{"formula": "h-BN", "sg": "P63/mmc", "case": "point defect N(B), at the measured lattice, charge -1, spin 1/2, about Cs symmetry, nucleus: B with 3 N at 1.45 to 1.48 Å, 2.5 Å from the atom with the most spin, mean of 2 alike", "xc": "HSE", "remark": "a lower, rearranged state exists", "C_Q(¹¹B) [MHz]": 3.39, "quadrupolar asymmetry parameter η_Q": 0.16, "N↑ − N↓ in the atom's Voronoi cell [electrons]": 0.032, "local s-channel spin population (PAW-sphere projection) [electrons]": 0.003, "N_p↑ − N_p↓ in the atom's PAW sphere [electrons]": 0.018}